First-principles data

* BaIn2Te4 [I4/m, #87]: r2SCAN+rVV10 Bader partial charge averaged over Ba sites 1.52 e, Bader partial charge averaged over In sites 0.80 e, Bader partial charge averaged over Te sites -0.78 e
* C13H14ClNO2S2 [P2_1, #4]: r2SCAN+rVV10 Bader partial charge averaged over C sites 0.16 e, Bader partial charge averaged over H sites 0.11 e, Bader partial charge averaged over O sites -1.19 e, Bader partial charge averaged over N sites -1.26 e, Bader partial charge averaged over S sites 0.17 e, Bader partial charge averaged over Cl sites -0.28 e
* Zr2Ru6B [Fm-3m, #225]: r²SCAN Bader partial charge averaged over Zr sites 1.67 e, Bader partial charge averaged over Ru sites -0.52 e, Bader partial charge averaged over B sites -0.23 e
* MgBeTe2 [P-4m2, #115]: r2SCAN+rVV10 Bader partial charge averaged over Mg sites 1.60 e, Bader partial charge averaged over Be sites 1.55 e, Bader partial charge averaged over Te sites -1.57 e
* Bi2CoPtO8 [Cmmm, #65]: r2SCAN+U Bader partial charge averaged over Bi sites 2.56 e, Bader partial charge averaged over Co sites 1.51 e, Bader partial charge averaged over Pt sites 1.74 e, Bader partial charge averaged over O sites -1.05 e
* CaY2Mg6 [P6/mmm, #191]: r²SCAN Bader partial charge averaged over Ca sites 1.18 e, Bader partial charge averaged over Y sites 0.98 e
* Zr4In5Al2 [P2/m, #10]: r²SCAN Bader partial charge averaged over Zr sites 1.02 e, Bader partial charge averaged over In sites -0.62 e, Bader partial charge averaged over Al sites -0.49 e
* Na2SrCdF6 [P2_1/c, #14]: r²SCAN Bader partial charge averaged over Na sites 0.91 e, Bader partial charge averaged over Sr sites 1.71 e, Bader partial charge averaged over Cd sites 1.49 e, Bader partial charge averaged over F sites -0.83 e